{"formula": "GaAl2AsSb2", "sg": "Imm2", "case": "at 3 GPa", "xc": "DFT (PBEsol)", "lowest optical phonon at the zone centre (negative if imaginary) [cm⁻¹]": 54.58}
{"formula": "B6N5P", "sg": "R32", "case": "under an applied pressure of 2 GPa", "xc": "rev-vdW-DF2", "lattice constant a [Å]": 4.563, "lattice constant c [Å]": 19.47, "density [g/cm³]": 2.353, "mean distance to the nearest neighbour [Å]": 1.498, "shortest distance from B to its first shell of neighbours [Å]": 1.422, "longest distance from B to its first shell of neighbours [Å]": 1.522}